DFT results

gas-phase reaction TiEtCl3 → TiEtCl2 + Cl / PBE0-D3(BJ) / Ti-Cl distance to the leaving ligand in the reactant 2.183 Å / total Wiberg-Mayer bond order to the leaving ligand 1.01 / relaxed force constant of the bond that breaks 246 N/m / Bader charge on the leaving ligand in the reactant -0.57 e / electronic dissociation energy to unrelaxed fragments 447 kJ/mol